Computed values

HSE06 run on N substituting for O, with H added, near the a-HfO2/a-In3GaZn2O8 interface, at a depth of 6.4 Å in amorphous In3GaZn2O8 from interface 1 (remark: one site in one model; includes a wider rearrangement of the stack; the passivant doesn't stay bonded at the defect; binding against interstitial H probably comes from the glass's unlike sites, not an attraction; not checked against measurements) finished: binding energy versus interstitial H 6.3 Å into amorphous In3GaZn2O8, positive if bound, E_F at the center of the a-In3GaZn2O8 band gap = 0.32 eV